compound  case  functional  remark  Mo 3d5/2 XPS peak position on a Fermi-referenced binding-energy scale calibrated with one measured line [eV]  Mo 3d5/2 relative binding energy (substrate line set to zero) [eV]
adsorbate-free Mo(110)  surface Mo atom (bonded to H and 10 Mo; level with the adsorbate-free surface's top heavy atom; one of 2 alike) beside reacted BuSH (split into C4H9S (on Mo) and H (on Mo)), coverage 0.89 per nm²  PBEsol ΔSCF on r²SCAN+rVV10 geometries  its lab check passed, but had no case like this; other products may be lower  227.72  -0.17